Computed values

Ge(100)-2×1 with the dangling bond of every dimer atom saturated by one H, etch step (*Ge)2(*GeH)GeH + HBr(g) → (*Ge)2GeHBr + *GeH2 (HBr breaking the Ge-Ge dimer bond), 1.28 nm² cell | HSE06-D3(BJ)//r2SCAN+rVV10 (remark: r2SCAN+rVV10 missed its lab check on barriers; a lower path may exist) | activation barrier (from the adsorbed state): 1.25 eV | transition-state energy (relative to the separated reactants): 1.03 eV | reverse barrier: 1.82 eV | overall barrier (largest rise from any state to a later one): 1.25 eV